DFT results

Crystal, Space group, Functional, Theoretical excess of the optical onset over the energy gap [eV], Optical absorption edge at 10 μm⁻¹ (direct transitions only) [eV], Optical absorption coefficient for vertical transitions at a wavelength of 589 nm [per μm], Ideal solar cell efficiency for a 0.5 μm thick absorber with direct absorption only [%]
CrV2O5, Cc, r2SCAN+U shifted to the HSE06 gap, 0.01, 2.12, 6.9, 26.2